α-hafnium, +1% biaxial strain in the (10-10) plane / PET-MAD-S 1.6 (machine-learned potential) (remark: without LO-TO splitting) / top zone-centre optical mode 101 1/cm
In5P2AsSb2 (I-4m2) / r2SCAN meta-GGA (remark: without LO-TO splitting) / top zone-centre optical mode 300 1/cm
In2AlNP2 (I-4m2) / DFT (PBEsol) (remark: without LO-TO splitting) / top zone-centre optical mode 469 1/cm
Ti2N (P-3m1), +1.2% shear strain between [11-20] and [1-100] / HSE06 hybrid DFT (remark: without LO-TO splitting) / top zone-centre optical mode 595 1/cm
Rb2KTlI4 (P2/m) / DFT-LDA (remark: without LO-TO splitting) / top zone-centre optical mode 120 1/cm
Mo4SiC2P (P-6m2) / PET-OMAD-S (machine-learned potential) (remark: without LO-TO splitting) / top zone-centre optical mode 603 1/cm
double perovskite Cs2KAgF6 / MACE-MPA-0 (machine-learned potential) (remark: without LO-TO splitting) / top zone-centre optical mode 432 1/cm
AlSCl (P3m1), +1.5% uniaxial strain along [1-100], other dimensions held / PET-OMAD-S+D3(BJ) (machine-learned potential) (remark: without LO-TO splitting) / top zone-centre optical mode 568 1/cm
MgScYAl (F-43m) / DFT (PBEsol) (remark: without LO-TO splitting) / top zone-centre optical mode 259 1/cm
Be2Zn3S3Te2 (R3m) / PET-MAD-S 1.6 (machine-learned potential) (remark: without LO-TO splitting) / top zone-centre optical mode 587 1/cm
CoB (Pnma), +1.5% biaxial strain in the (010) plane / DFT (PBEsol) (remark: without LO-TO splitting) / top zone-centre optical mode 744 1/cm
La2AuZnSi2 (P-6m2) / SevenNet-0 (machine-learned potential) (remark: without LO-TO splitting) / top zone-centre optical mode 277 1/cm
Mg3Cu3S4Te2 (P3m1) / r2SCAN meta-GGA (remark: without LO-TO splitting) / top zone-centre optical mode 398 1/cm
TiPt4Al (Cmmm), +1% biaxial strain in the (001) plane / HSE06 hybrid DFT (remark: without LO-TO splitting) / top zone-centre optical mode 369 1/cm
ordered In0.5Al0.5Sb (P-4m2), +1.6% biaxial strain in the (001) plane / DFT-LDA (remark: without LO-TO splitting) / top zone-centre optical mode 313 1/cm
CuAlF5 (Immm) / MACE-MPA-0 (machine-learned potential) (remark: without LO-TO splitting) / top zone-centre optical mode 657 1/cm